| Crystal | Symmetry | lab value | Method | Remark | Formation energy from the elements [eV atom⁻¹] |
|---|---|---|---|---|---|
| Ag3Pd3Sn2 | Pm | - | SevenNet-0 (machine-learned potential) | - | -0.29 |
| rhombohedral ScBi2AlO6 | R3, rhombohedral | - | BLYP | doubtful: it includes the strain energy of another functional's geometry | -2.28 |
| NaNiTe2 | C2/c | - | GGA-PBE | doubtful: it includes the strain energy of another functional's geometry | -0.34 |
| cubic Mg3ScAg4 | Im-3m, cubic | - | PET-MAD-S 1.6 (machine-learned potential) | - | -0.20 |
| hexagonal ordered Sn0.5Ge0.5 | P63mc, hexagonal | - | revTPSS | doubtful: it includes the strain energy of another functional's geometry | 0.04 |
| HfSiO4 | P-4m2 | HfSiO4 (hafnon (zircon structure), I41/amd): formation enthalpy -2050.6 kJ/mol (298 K, drop solution calorimetry) | revPBE | doubtful: it includes the strain energy of another functional's geometry | -2.32 |
| monoclinic ordered SiS0.5Se1.5 | C2, monoclinic | - | SCAN | doubtful: it includes the strain energy of another functional's geometry | -0.54 |
| Sc2GaN3 | C2/m | - | PET-OMat-S (machine-learned potential) | - | -1.29 |